First-principles data

r²SCAN + Landauer transport run on C_i at the bcc Mo Σ33 (-2 -13 5)/(-3 -3 2) asymmetric boundary (33.6°), position 48 in the MLIP stability order of 76 sites (most stable = 1), coverage of 0.72 solute atoms per nm² (remark: this method missed its lab check on pure metals' clean boundaries) finished: specific resistance added to the clean boundary's = 0.078 fΩ m², specific resistance = 0.916 fΩ m², mean electron reflection probability (incident from the (-2 -13 5) grain) = 53.0 %, mean electron reflection probability (incident from the (-3 -3 2) grain) = 52.3 %, Landauer conductance per area = 0.5748 ×10¹⁵ S/m²